First-principles data

r²SCAN gives rutile MgF2(210) surface a surface energy per unit area of 0.9 J/m².
r²SCAN gives the (001) surface of LaMgAl (Imma) a surface energy per unit area of 1.0 J/m².
r²SCAN predicts that Ti4ReAl3(101) surface (I4/mmm) has a surface energy per unit area of 2.1 J/m².
r²SCAN+rVV10 gives Bi3O2Cl2F3(100) surface (P-1) a surface energy per unit area of 0.3 J/m².